| formula | symmetry | method | bulk modulus K at the HSE06 level [GPa] | HSE06 shear modulus G [GPa] | elastic modulus E at the HSE06 level [GPa] |
|---|---|---|---|---|---|
| Hf<sub>2</sub>CaSrO<sub>6</sub> | Pmc2<sub>1</sub>, no. 26 | HSE | 166 | 99 | 247 |
| ZnTc2Si3 | Amm2, No. 38 | HSE | 226 | 176 | 418 |
| Re<sub>2</sub>Mo<sub>6</sub>WC<sub>9</sub> | P-62m, no. 189 | HSE | 416 | 316 | 757 |